Calculated properties

| Compound | Space group | Case | Method | Remark | Result | observed |
|---|---|---|---|---|---|---|
| rock-salt NaF | Fm-3m | - | HSE06 | - | theoretical band gap 8.73 eV | band gap = 11.6 eV (NaCl structure) |
| Rb3Bi2I6Br3(110) surface | P21/c, monoclinic | - | r²SCAN+rVV10 | - | surface energy 0.18 J/m2 | - |
| FeAlB | Cmcm, orthorhombic | - | r2SCAN | - | volume 10.1 Å³/atom | - |
| AgZnGaTe3 | I-42d, tetragonal | - | r²SCAN+rVV10 | - | density 5.88 g/cm³; energy above competing phases 10 meV/atom; cohesive energy 2.94 eV/atom | - |
| antiperovskite Tb3AlC | - | - | r2SCAN | 4f moments left out | magnetic moment 0.00 μB/atom | - |
| dinickel trioxide(10-14) surface | R-3c, rhombohedral | - | r2SCAN | - | surface energy 1.49 J/m2 | - |
| Ca3LaPd4 | Amm2 | (001) surface, slab: large | BEEF-vdW, on RPBE's structures | - | adsorption energy of H by BEEF-vdW -0.30 eV; adsorption energy of S by BEEF-vdW -2.49 eV; adsorption energy of H less that of S by BEEF-vdW 2.19 eV | - |
| alpha-tungstic oxide | P4/nmm, tetragonal | - | r2SCAN | - | electronic permittivity by r2SCAN 5.82 | WO3 (P21/c): electronic permittivity = 5 (300 K) |